## Bi6Cd3Cl8Te2 (C2/m, no. 12), without spin polarization
r2SCAN+rVV10 results
formation energy: -0.86 eV per atom